According to ωB97M-V//ωB97X-D3(BJ), the gas-phase dissociation Mo(NtBu)2(NH2)2⁻ → Mo(NtBu)2(NH2) + NH2⁻ (remark: not checked against measurements) has a dissociation energy at 0 K of 3.33 eV.

At the RPBE on rescaled r²SCAN geometries level, a free-standing [110] NW (diameter 0.57 nm) of cubic rhodium aluminide [Pm-3m] (modeled as a periodic Al<sub>4</sub>Rh<sub>4</sub> cell of 8 atoms) shows a density of states at the Fermi level of 0.472 states/(eV atom).

At the transition-state theory on rev-vdW-DF2//r²SCAN+rVV10 level, tetrakis(ethylmethylamido)hafnium adsorbed on amorphous WO3 with 4.1 OH per nm² (a model of tungsten's native oxide) (1.46 nm² cell, gas at 10 Pa) (remark: not checked against measurements; one patch of a glass that a learned potential made) shows a log10 of the equilibrium fractional coverage by the intact molecule, ignoring reactions (250 °C) of -4.4.

According to r²SCAN on r²SCAN+rVV10 geometries, a substrate-free HfO<sub>2</sub> film 6 cation layers thick, cut parallel to the (100) plane of the monoclinic P21/c crystal (adsorbate-free (1 × 2) surface unit cell) (remark: not checked against measurements) has a surface energy (mean of both faces) of 1.97 J/m2, an energy relative to the bulk monoclinic (P21/c) phase of 556.1 meV per cation and a magnitude of the difference between its faces' vacuum levels of 0.00 eV.

At the scalar-relativistic r²SCAN level, a single gas-phase pair of neutral Kr and Nb atoms (lowest-energy state found, with respect to the isolated atoms) (remark: not checked against measurements) shows an interaction energy (1.3 Å apart) of 59.97 eV, an interaction energy (1.4 Å apart) of 40.95 eV, an interaction energy (1.5 Å apart) of 28.08 eV, an interaction energy (1.6 Å apart) of 19.17 eV, an interaction energy (1.8 Å apart) of 8.722 eV and an interaction energy (2 Å apart) of 3.744 eV.

At the r²SCAN-D4//ωB97X-D3(BJ) level, the gas-phase dissociation AlMe2Cl → AlMe2 + Cl (remark: not checked against measurements) shows a bond dissociation energy at 0 K of 5.20 eV.

According to scalar-relativistic PBE0, a single gas-phase pair of neutral Mg and Kr atoms (classical trajectories on the repulsive branch of the lowest potential curve found, at the stated c.m. energy) (remark: not checked against measurements) has a momentum-transfer cross section (at 100 eV) of 3.60 Å², a momentum-transfer cross section (at 300 eV) of 1.95 Å², a momentum-transfer cross section (at 1000 eV) of 0.956 Å² and a momentum-transfer cross section (at 3000 eV) of 0.432 Å².

At the r²SCAN + T-matrix and Boltzmann transport level, B on Be's site in wurtzite BeO [P63mc] (charge +1, no free-carrier scattering, averaged over directions) (remark: this method missed its lab check on dopants that give free carriers; the defect's scattering is probably a little low) shows a lattice thermal conductivity at 300 K (1e17 defects/cm³) of 353 W/(m K), a lattice thermal conductivity at 300 K (1e18 defects/cm³) of 352 W/(m K), a lattice thermal conductivity at 300 K (1e19 defects/cm³) of 336 W/(m K), a lattice thermal conductivity at 300 K (1e20 defects/cm³) of 254 W/(m K) and a lattice thermal conductivity at 300 K (1e21 defects/cm³) of 139 W/(m K).